Computed values

amorphous In-Ga-Zn-O (In:Ga:Zn = 1:1:4), O atom (bonded to 1 Ga and 2 Zn; 2.79 Å from the defect) at interstitial H (charge -1; as H on metal; nearest metals In at 1.8 Å, Ga at 2.4 Å, Zn at 2.6 Å, Zn at 2.7 Å and Ga at 3.3 Å) | LAK on r²SCAN geometries (remark: such values missed their lab check; a learned potential made the glass; usually not the lowest form at this charge) | ¹⁷O quadrupole coupling constant (C_Q): 4.24 MHz
reaction MoCp(CO)2(NO)* → Mo(cyclo[CCHCHCHCH])(CO)2(NO)* + H* on Mo(110) precovered with 1.7 (Cp) per nm², 1.75 nm² cell | RPBE//rev-vdW-DF2 (remark: the barrier may be too high, as the path starts above the reactants' lowest state; the clean surface's value is doubtful) | TS energy shift, covered minus clean surface, gas-referenced: 0.59 eV
(0001)-oriented 4H-SiC in which every outermost silicon atom carries one hydrogen atom, etch step (*C)3SiH + H2O(g) → (*C)2SiH(OH) + *CH (H2O breaking the Si-C back bond), 0.98 nm² cell | r²SCAN+rVV10 (remark: not checked against measurements; on the hexagonally stacked one of this polytype's two terraces) | energy of adsorption before reaction (negative = favourable): -0.10 eV | E(product) − E(separated reactants): 0.90 eV
hydroxyl-covered (0001) face of alpha-Al₂O₃ with 15.3 bridged OH groups/nm², band of the bend of OH bonded to two Al (the higher in wavenumber of 2 such; one mode per cell) at the reacting site before the step O-H* + SiH3(NSi2H6) → O-SiH3* + disilazane, 1.4 nm² cell | rev-vdW-DF2 (remark: such values missed their lab check in r2SCAN+rVV10) | ω_harm: 907 cm⁻¹
W(NtBu)2(NMe2)2 adsorbed on bare Ge(100), with buckled dimers (p(2×2)), coverage 0.39 per nm², intact | r²SCAN+rVV10 | slab deformation energy: 0.56 eV | molecular deformation energy on adsorption: 1.55 eV | adsorbate-surface interaction energy E_int at the adsorbed geometry: -4.42 eV | ΔEc,nl on adsorption (nonlocal dispersion term): -1.01 eV
the aqueous equilibrium [In(C6H4O2)(H2O)4]⁺ + C6H4O2²⁻ ⇌ [In(C6H4O2)2(H2O)2]⁻ + 2 H2O, ligand, in any protonation state: catecholate | r²SCAN-D4/SMD//B3LYP-D4 with no outer waters (remark: the same calculation in ωB97M-V/SMD missed its lab check; the method's mean absolute error on like measurements is 8.8 log units) | log stability constant (log₁₀ K) at 25 °C: 29.5
PH3 adsorbed on amorphous SiO2 with 4.1 Si-CH3 per nm², coverage 0.69 per nm², intact | r²SCAN+rVV10 (remark: one small patch, and a learned potential made the glass) | shortest nonbonded distance from P of the adsorbed species to O of the substrate surface: 3.43 angstrom | largest change in phosphorus-hydrogen bond length on adsorption: -0.002 angstrom
β-Si₃N₄(0001) (6.0 NH₂/nm², 6.0 NH/nm²), Cl atom (in ClH7HfN3Si; bonded to Si; accepting an H bond from N) of the adsorbed product of the step Hf-N-H* + SiH2Cl2 → Hf-N-SiH2Cl* + HCl (earlier: HfCl4 binds at N-H and loses Cl as HCl, then NH3 replaces the grafted group's Cl with NH2, releasing HCl (three times)), coverage 0.67 per nm² | r²SCAN on r²SCAN+rVV10 geometries (remark: the product may have lower forms) | Bader charge on Cl in the ground state: -0.81 e | Bader charge on core-ionised Cl, counting the hole's positive charge: 0.00 e | Bader electron gain ΔN of the adsorbate in response to core ionization (overestimates the transferred charge): 0.12
dissociation of adsorbed SiCl₃N(CH₃)₂ into adsorbed SiCl₂N(CH₃)₂ and an adsorbed Cl atom on Si-terminated MnP-type RhSi(011) (axes b < a < c) | harmonic transition-state theory on RPBE//rev-vdW-DF2 (remark: the reactant is unbound in this method, so this means little) | decadic logarithm of the forward rate coefficient in s⁻¹ at 200 °C: 5.7 | decadic logarithm of the forward rate coefficient in s⁻¹ at 300 °C: 6.8 | decadic logarithm of the forward rate coefficient in s⁻¹ at 400 °C: 7.7
MeCp-precovered Ir(111) (1.2 ligands/nm²) with adsorbed NH₂, 1.61 nm² cell | rev-vdW-DF2 (remark: this method missed its lab check on clean surfaces; the clean surface's cell may differ in width) | adsorption energy penalty vs. the clean surface (positive = weaker binding): 0.19 eV
amorphous In-Ga-Zn-O (In:Ga:Zn = 2:1:1), In atom (with a share of the trapped electrons; neighbours O at 2.14, 2.16, 2.28 and 2.60 Å; nearest metal In at 2.84 Å; 4.36 Å from the defect) at interstitial H (charge -1; as a hydroxyl; nearest metals Ga at 2.4 Å, In at 2.5 Å, In at 2.6 Å, Zn at 2.7 Å and In at 3.0 Å) | LAK ΔSCF on r²SCAN geometries (remark: not checked against measurements; a learned potential made the glass; it may ionize in a larger cell; metals trap two of the electrons, and in HSE06 such forms are almost never as stable as charge +1; without the cell's charged background, about 0.2 eV higher per unit of positive charge) | In 3d core-level shift (CLS) from the mean In binding energy in the pristine film: -0.23 eV
Ru(101̄0) slab with a single Hf-for-Ru substitution at 4.6 Å depth | BEEF-vdW on rescaled rev-vdW-DF2 geometries (remark: the same calculation in rev-vdW-DF2 missed its lab check on pure metals) | formation energy of substitutional Hf on the Ru site (referenced to the elemental solids): -0.76 eV
Al₃Sc (Pm3̄m, cubic), Fe impurity, rich limits set by the pure elements or spontaneous vacancies, ignoring other compounds | PBEsol on r²SCAN geometries (remark: the same calculation in r2SCAN missed its lab check) | Al-rich equilibrium activation enthalpy of diffusion via V_Al, with its most stable site as the zero of energy: 3.23 eV | Sc-rich equilibrium activation enthalpy of diffusion via V_Al, with its most stable site as the zero of energy: 2.60 eV
melt-quenched amorphous InGaZnO₄ (quench rate 3 K/ps), Zn atom (bonded to 5 O; 3.13 Å from the defect) at interstitial H (charge -1; as H on metal; nearest metals Zn at 1.8 Å, Zn at 2.0 Å, Ga at 2.0 Å, Ga at 2.8 Å and Zn at 3.1 Å) | HSE06 on r²SCAN geometries (remark: such values missed their lab check; a learned potential made the glass; usually not the lowest form at this charge) | ⁶⁷Zn quadrupole coupling C_Q (eQV_zz/h): -27.3 MHz
La-doped wurtzite GaN with La on 41.7% of cation sites, stress-free, one quasi-random Ga28La20N48 cell, single domain | LDA (remark: the same calculation in r2SCAN+rVV10 missed its lab check; uncertain, as one strain is very soft) | piezoelectric tensor component d33: 22.5 pm/V | piezoelectric tensor component d31: -13.9 pm/V | piezoelectric tensor component d15: -26.8 pm/V
the gas-phase ligand exchange MoH2Cp2 + SiH3N(CH3)2 → MoH(N(CH3)2)Cp2 + SiH4 | transition-state theory with Eckart tunneling on ωB97M-V//ωB97X-D3(BJ) (remark: not checked against measurements; part of the path wasn't followed, so the barrier may be higher) | log₁₀ reaction probability per collision (100 °C, high-pressure limit): -40.5 | log₁₀ reaction probability per collision (200 °C, high-pressure limit): -33.4 | log₁₀ reaction probability per collision (300 °C, high-pressure limit): -28.8 | log₁₀ reaction probability per collision (400 °C, high-pressure limit): -25.5
B19 MoIr (Pmma), r2SCAN structure, axes b < a < c | r²SCAN + Boltzmann transport with a constant mean free path (remark: not checked against measurements) | orbital contribution to the transverse MR ratio (3-axis avg., B·λ = 100 T·nm): 0.92 % | orbital contribution to the transverse MR ratio (3-axis avg., B·λ = 1000 T·nm): 21 % | orbital Δρ/ρ (B ∥ I, three-axis average, Bℓ = 100 T nm): 0.25 % | orbital Δρ/ρ (B ∥ I, three-axis average, Bℓ = 1000 T nm): 5.1 %
reaction [Pd(OH)₃(H₂O)]⁻(aq) ⇌ [Pd(OH)₄]²⁻(aq) + H⁺(aq) | ωB97M-V/SMD//B3LYP-D4 with 12 explicit outer waters (remark: this method missed its lab check; the method's mean absolute error on like measurements is 1.6 log units) | ionisation constant pKa at 25 °C: 11.6 | ΔG°_rxn(25 °C): 66.2 kJ mol⁻¹
W (110), bare, reaction HfCl4 → HfCl3* + Cl* at a full inhibitor layer of butylphosphonic acid (bound by BuPO3H2 → PC4H10O3* + ½ H2; 5.4 per nm²), less one molecule per cell,, 1.48 nm² cell | rev-vdW-DF2//r²SCAN+rVV10 (remark: not checked against measurements; the inhibitors move aside, over an unknown barrier; the reference layer relaxed to a lower form; the top may be a constrained point on the way into the layer) | ETS − E(separated reactants): 0.72 eV | shift of the transition-state energy by the inhibitor, inhibited less uninhibited surface, each at its best site: 3.34 eV
hydroxylated wurtzite ZnO(0001) surface with a bridging OH density of 5.6 nm⁻², reaction O-H* + SiH2Cl2 → O-SiH2Cl* + HCl (first ligand exchange), 1.08 nm² cell | ωB97M-V//r²SCAN+rVV10 (remark: r2SCAN+rVV10 missed its lab check on barriers; the polar slab has an unscreened field; the products lie above the transition state; the saddle covers only part of the step) | saddle-point energy relative to the separated reactants: -1.17 eV
aqueous ligand exchange reaction [SnF₅(OH)]²⁻ + HF → [SnF₆]²⁻ + H₂O | ωB97M-V/SMD//B3LYP-D4 with no outer waters (remark: not checked against measurements, and ωB97M-V/SMD's mean absolute error on binding constants is 8.1 log units) | decimal logarithm of the equilibrium constant K at 25 °C: 7.7 | ΔG°_rxn(25 °C): -44.0 kJ mol⁻¹
free-standing Hf₀.₅Zr₀.₅O₂ slab (parent phase: polar orthorhombic Pca21, orientation: (011), cation layers: 6), polar axis c, Hf and Zr in alternate planes, bare | LDA on r²SCAN+rVV10 geometries (remark: not checked against measurements; it may have no barrier to the lower form; only metastable) | vacuum level on the side the polarization points toward minus that on the opposite side: -0.62 eV
monoclinic HfO2 (P21/c), F on O's site, threefold O site, charge -1, no free-carrier scattering, averaged over directions | r²SCAN + T-matrix and Boltzmann transport (remark: this method missed its lab check on dopants that give free carriers; the defect's scattering is probably a little low; the change in the bonds probably reaches beyond the atoms calculated; the host's anharmonic force constants fit less well than usual; sensitive to a small gap between the defect's levels) | lattice thermal conductivity κL (300 K, 1e17 defects/cm³): 13.0 W/m-K | lattice thermal conductivity at 300 K for a defect concentration of 1 × 10¹⁸ cm⁻³: 13.0 W/m-K | κph (T = 300 K, n_def = 1 × 10¹⁹ cm⁻³): 12.8 W/m-K | lattice thermal conductivity (LTC) with 1 × 10^20 defects/cm^3 at T = 300 K: 11.2 W/m-K | phonon thermal conductivity at 300 K and a defect density of 1 × 10²¹ cm⁻³: 6.66 W/m-K
CF/Si(100)-(2×1)-H (one H bonded to each dimer atom), coverage 0.85 per nm², reacted: its C on 2 Si, inserted into a surface bond, and in the surface 1 Si-Si bond opened | RPBE-D3//r²SCAN+rVV10 (remark: not checked against measurements) | E_ads for reactive adsorption from the gas phase (negative if exothermic): -3.20 eV
pristine Cu(111) against a methylated amorphous SiO₂ model of SiOCH bearing 2.8 Si-CH₃ and 1.4 OH groups per nm², initial uptake of RuO4 after the inhibitor ethanethiol (100 Pa; a layer with a one-molecule gap in each cell wherever it stays), precursor at 10 Pa | transition-state theory on r²SCAN+rVV10 (no better than guessing on published processes) (remark: this method missed its lab check on sticking probabilities; first steps on ideal surfaces, not a film's selectivity; one patch of a glass that a learned potential made; the slab may have a lower form; this approach missed its lab check on selectivity) | log10 of the ratio of the uptake rate on Cu(111) to that on SiOCH at 150 °C: 13.2
H₃O⁺-assisted cleavage of the B–N bond by HF in water for the B(OH)₂-NHSiH₃ cluster model of SiBN, 3 further explicit waters, etchant at 1 mol/L, its parts already together, associative path | r²SCAN-D4/SMD//B3LYP-D4 (remark: this method missed its lab check) | ΔG(separated reactants → reactant complex) at 25 °C: 29.8 kJ mol⁻¹ | G(TS1) − G(separated reactants) for B–F bond formation with H transfer at 25 °C: 36.9 kJ mol⁻¹ | Gibbs free energy of the intermediate (adduct) relative to the separated reactants at 25 °C: -15.4 kJ mol⁻¹ | Gibbs free energy change ΔG on going from the separated reactants to the second TS (B–N scission) at 25 °C: 11.5 kJ mol⁻¹ | relative Gibbs energy of the post-reaction complex (25 °C, separated reactants as zero): -29.9 kJ mol⁻¹
gas-phase dissociative electron attachment e⁻ + CH2OMe → OCH3⁻ + CH2, parent molecule: methoxymethyl radical | PBE0-D3(BJ)//ωB97X-D3(BJ) (remark: not checked against measurements) | thermodynamic threshold energy at 0 K: 2.69 eV
hydroxylated monoclinic ZrO₂(1̄11), with 4.5 bridging OH per nm², after replacing 1.5 OH per nm² by F, 1.33 nm² cell | r²SCAN+rVV10 | modification-induced vacuum level shift, measured against the potential deep inside the slab: 0.14 eV
electron attachment to an isolated Hf(OH)₂ molecule with dissociation into neutral Hf(OH) and the OH⁻ anion | r²SCAN-D4//ωB97X-D3(BJ) (remark: not checked against measurements) | thermodynamic threshold energy at 0 K: 3.75 eV
rhombohedral InGaZnO₄ (R3m) with W substituting for 25% of the In (3.1×10²¹ dopants per cm³), crystal with Ga and Zn in separate layers, periodic array of neutral dopants, at the undoped r2SCAN lattice, no spin-orbit coupling | HSE06 on r²SCAN geometries (remark: this method missed its lab check; dopant states pin the Fermi level, so the carrier count is an estimate) | Moss–Burstein shift from rigid-band filling of the pure host to the same electron concentration: 0.224 eV | rigid-band conductivity effective mass of the pure host at the same free-electron density: 0.274 m_e | unscreened intraband plasma energy ħω_p of the dopant-free host with the Fermi level rigidly shifted to the same electron density: 0.555 eV
θ-CuAl₂ (I4/mcm, tetragonal), phosphorus-on-copper substitution | GGA-PBEsol (remark: not checked against measurements) | ΔEf at a hydrostatic volume change ΔV/V0 = -1.5%: 38 meV | ΔEf at a hydrostatic volume change ΔV/V0 = +1.5%: -38 meV | formation energy shift under -2% in-plane biaxial strain on (001): -5 meV | formation energy shift under +2% in-plane biaxial strain on (001): 47 meV | formation energy relative to the unstrained crystal at -1% strain under [100] uniaxial stress: -4 meV | formation energy relative to the unstrained crystal at +1% strain under [100] uniaxial stress: 12 meV
free-standing GeO₂(001) thin film (rutile, P42/mnm, 9 cation layers), bare | LDA on r²SCAN+rVV10 geometries (remark: not checked against measurements) | surface energy (mean of both faces): 2.52 J/m² | ΔE vs. bulk rutile (P42/mnm): 678.5 meV per cation | absolute vacuum-level difference between the two surfaces: 0.00 eV